{"formula": "amorphous HfO2 film surface with an areal OH density of 6.7/nm²", "case": "reaction Hf(NO3)4 → Hf(NO3)3* + NO3* at a full inhibitor layer of (dimethylamino)trimethylsilane (bound by SiMe3(NMe2) + H* → SiC3H9* + C2H7N; 2.5 per nm²), less one molecule per cell,, 10 Pa gas pressure, 1.19 nm² cell", "xc": "transition-state theory on optB88-vdW//r2SCAN+rVV10", "remark": "not checked against measurements; one patch of a glass that a learned potential made; the product can fall back, so it assumes a further step that takes 1 s; with estimated vibrations", "log10 of the net rate per site in s⁻¹, ignoring competing reactions (150 °C)": 1.0, "log10 of the net rate per site in s⁻¹, ignoring competing reactions (250 °C)": 1.1, "log10 of the net rate per site in s⁻¹, ignoring competing reactions (350 °C)": 0.4}